First-principles data

With DFT-PBEsol, we obtain for gallium nitride (ε_biax = -1.6% in the (11-20) plane) (remark: doubtful) a lattice strain Δd/d0 of the (11-20) planes of 1.115 %.
Calculations on GaAlBAs3 (space group P3m1) (+1% biaxial strain in the (11-20) plane) with DFT-PBEsol yield a lattice strain Δd/d0 of the (11-20) planes of -0.557 %.
With DFT-PBEsol, we obtain for AlB2-type magnesium diboride (ε_biax = -2.4% in the (11-20) plane) a lattice strain Δd/d0 of the (11-20) planes of 0.476 %.
Calculations on NiAs-type AuSn (ε_biax = +1.6% in the (11-20) plane) with DFT-PBEsol yield a lattice strain Δd/d0 of the (11-20) planes of -2.124 %.
With DFT-PBEsol, we obtain for AlBP2 (space group R3m) (-0.5% biaxial strain in the (11-20) plane) a lattice strain Δd/d0 of the (11-20) planes of 0.261 %.
Calculations on hcp Y (space group P63/mmc) (+0.75% biaxial strain in the (11-20) plane) with DFT-PBEsol yield a lattice strain Δd/d0 of the (11-20) planes of -0.470 %.